We ran MACE-MPA-0 (machine-learned potential) on Zn substituting for Ge in Ti4Co7Ge6 (space group Im-3m) (1 in 12) and found that its substitution energy is 1.17 eV.
When a substitutional Y impurity at the La site (Y_La) (11-fold site) in La5Ni5Cu2 (space group C2/m, No. 12) (1 in 15) is calculated with DFT-PBEsol, the substitution energy is -0.22 eV.
We ran PET-OMat-S (machine-learned potential) on a substitutional Li impurity at the Au site (Li_Au) (11-fold site) in CoAu2In2 (space group P3m1, No. 156) (1 in 12) and found that its substitution energy is -0.23 eV.
When a substitutional Te impurity at the Br site (Te_Br) in Cs2LiIrBr6 (space group P-3m1, No. 164) (1 in 18) is calculated with SCAN+rVV10 (remark: doubtful: it includes the strain energy of another functional's geometry), the substitution energy is 2.31 eV.